We ran transition-state theory with Eckart tunneling on CCSD(T)//ωB97X-D3(BJ) on the gas-phase reaction WCl₆ + HBr → WBrCl₅ + HCl (remark: the same calculation in ωB97M-V missed its lab check on rates; its basis overbinds saddles with such heavy atoms, so the barrier is probably too low) and found that its decadic logarithm of the reaction rate constant in cm³ per molecule per second at 100 °C in the high-pressure limit is -28.3, its decadic logarithm of the reaction rate constant in cm³ per molecule per second at 200 °C in the high-pressure limit is -24.9, its decadic logarithm of the reaction rate constant in cm³ per molecule per second at 300 °C in the high-pressure limit is -22.6 and its decadic logarithm of the reaction rate constant in cm³ per molecule per second at 400 °C in the high-pressure limit is -21.0.

We ran transition-state theory with Eckart tunneling on PBE0-D3(BJ)//ωB97X-D3(BJ) on the gas-phase protolysis MoO2Br2 + CH3SH → MoO2(CH3S)Br + HBr (remark: the same calculation in ωB97M-V missed its lab check on rates) and found that its decadic logarithm of the reaction rate constant in cm³ per molecule per second at 100 °C in the high-pressure limit is -21.2, its decadic logarithm of the reaction rate constant in cm³ per molecule per second at 200 °C in the high-pressure limit is -19.8, its decadic logarithm of the reaction rate constant in cm³ per molecule per second at 300 °C in the high-pressure limit is -18.8 and its decadic logarithm of the reaction rate constant in cm³ per molecule per second at 400 °C in the high-pressure limit is -18.1.

When the gas-phase reaction MoO2(acac)2 + cyclo[NHSiH2NHSiH2] → MoO2(cyclo[NSiH2NHSiH2])(acac) + Hacac (second reactant: a molecular model of a silazane ring of two Si; surface modeled: silicon nitride; Hacac: acetylacetone (enol), acac: acetylacetonate) is calculated with transition-state theory with Eckart tunneling on PW6B95-D3(BJ)//ωB97X-D3(BJ) (ωB97X-V for some structures) (remark: not checked against measurements; a structure keeps a stray imaginary mode), the decadic logarithm of the reaction rate constant in cm³ per molecule per second at 100 °C in the high-pressure limit is -17.8, the decadic logarithm of the reaction rate constant in cm³ per molecule per second at 200 °C in the high-pressure limit is -17.3, the decadic logarithm of the reaction rate constant in cm³ per molecule per second at 300 °C in the high-pressure limit is -17.0 and the decadic logarithm of the reaction rate constant in cm³ per molecule per second at 400 °C in the high-pressure limit is -16.8.

When the gas-phase insertion WH2Cp2 + SiF2 → WH(SiHF2)Cp2 is calculated with transition-state theory with Eckart tunneling on PBE0-D3(BJ)//ωB97X-D3(BJ) (remark: the same calculation in ωB97M-V missed its lab check on rates; may be far slower at low pressure), the decadic logarithm of the reaction rate constant in cm³ per molecule per second at 100 °C in the high-pressure limit is -25.2, the decadic logarithm of the reaction rate constant in cm³ per molecule per second at 200 °C in the high-pressure limit is -23.0, the decadic logarithm of the reaction rate constant in cm³ per molecule per second at 300 °C in the high-pressure limit is -21.6 and the decadic logarithm of the reaction rate constant in cm³ per molecule per second at 400 °C in the high-pressure limit is -20.5.

We ran transition-state theory with Eckart tunneling on PBE0-D3(BJ)//ωB97X-D3(BJ) on the gas-phase ligand exchange Ti(CH3)2CpCl + Al(CH3)3 → Ti(CH3)3Cp + Al(CH3)2Cl (remark: not checked against measurements; overstated, as the saddle lies below the reactants) and found that its decadic logarithm of the reaction rate constant in cm³ per molecule per second at 100 °C in the high-pressure limit is -13.3, its decadic logarithm of the reaction rate constant in cm³ per molecule per second at 200 °C in the high-pressure limit is -13.1, its decadic logarithm of the reaction rate constant in cm³ per molecule per second at 300 °C in the high-pressure limit is -13.5 and its decadic logarithm of the reaction rate constant in cm³ per molecule per second at 400 °C in the high-pressure limit is -13.7.